[r²SCAN and HSE06] IrLu₆O₁₂ (R3̄): electronic dielectric constant = 4.86, ionic dielectric constant ε_ion = 14.5, refractive index n = 2.21, birefringence = 0.062, reflectivity below the band gap = 0.141, electronic dipole polarizability = 32.5 Å³ per formula unit